DFT results

Crystal & Symmetry & Method & Remark & Result \\
\hline
Na2SiP2 & Ibam & DD-RSH-CAM & - & calculated excess of the least direct gap over the band gap by DD-RSH-CAM 0.46 eV \\
La2ZrS5 & Pnma & DD-r2SCANH with spin-orbit coupling & - & excess of the least direct gap over the band gap by DD-r2SCANH 0.00 eV \\
Sm4CoAl & F-43m & r²SCAN & 4f moments left out; the magnetic order is undecided & largest atomic moment 0.40 μB; magnetisation 0.00 T; size of the spin polarisation at Fermi level 0.00 %; lead of parallel spins over the best other order -1 meV per magnetic atom \\
Hf2BBi & P63/mmc & r²SCAN & - & bulk modulus 118 GPa \\